Computed values

1. monoclinic HfO$_{2}$ (No. 14), defect pair of Hf-site W and Hf-site Y, charge 0, spin 1/2, about C1 symmetry, nucleus: O with 1 W at 1.93 Å and 2 Hf at 2.16 to 2.17 Å, 1.93 Å from the atom with the most spin: HSE06 ¹⁷O A-tensor eigenvalue of smallest magnitude 6.61 MHz, ¹⁷O principal hyperfine coupling constant (middle by magnitude) -7.46 MHz, principal component of A(¹⁷O) with the largest absolute value 11.9 MHz, core contribution to the ¹⁷O Fermi contact term 0.58 MHz